Compound	Case	Functional	Remark	Energy of the transition state relative to the gas-phase reactant [eV]
reaction N2H4* → 2 NH2* on Ru(0001) precovered with 1.3 chd per nm²	1.59 nm² cell, chd: 1,3-cyclohexadiene	r2SCAN+rVV10//rev-vdW-DF2	the same calculation in rev-vdW-DF2 missed its lab check on clean surfaces' barriers; the search may have missed a lower arrangement of the layer; any barrier to entering the layer is left out	-0.99
CH₃CH₂I* → C₂H₅* + I* on acac-precovered Rh(111) (1.9 acac/nm²)	1.57 nm² cell, acac: acetylacetonate	RPBE//rev-vdW-DF2	any barrier to entering the layer is left out	0.88
(CH₃)₂NNH₂(ads) → CH₃N(CH₂)NH₂(ads) + H(ads) on Mo(110) at a F precoverage of 10.7 nm⁻²	in-plane cell area 1.12 nm²	rev-vdW-DF2	this method missed its lab check on clean surfaces' barriers; the layer has a lower arrangement that the search missed; the barrier may be too high, as the path starts above the reactants' lowest state; the layer rearranges into a higher form than its reference, and a lower one may exist; any barrier to entering the layer is left out	-1.26